DFT results

## hausmannite (Mn₃O₄), gap: HSE06, wavelength: 193, thickness: 500
r²SCAN+U with independent particles and HSE06's gap results
optical absorption coefficient α at 193 nm: 72.75 per μm
theoretical maximum solar cell efficiency for a film 500 nm thick: 6.8 %
independent-particle electronic dielectric constant: 4.65
V-number: 11.4